{"formula": "Mg2Sc2Co", "sg": "No. 139", "case": "(110) slab, 8.8 Å slab", "xc": "PBEsol+DMFT", "largest lasting moment of a d shell in the paramagnet [μB]": 0.228, "largest instantaneous moment of a d shell [μB]": 1.457, "mass enhancement of the quasiparticles": 1.130}